Computed values

Within r2SCAN+rVV10, the etch step H(g) → H (on the site's own Si), with the surface's Si-Ge parted (the first reaction of H• near the Si-Ge back bond of (*Ge)(*GeCl)(*Si)SiCl) on Cl-terminated Si0.5Ge0.5(100)-(2×1) surface with one Cl per dimer atom (1.22 nm² cell) (remark: one random arrangement of the alloy; the saddle may be that of another motion) is found to have a Si-H distance at the transition state (a bond that the reaction forms) of 3.79 Å and a lower bound on the transition state's imaginary frequency of 95 cm-1.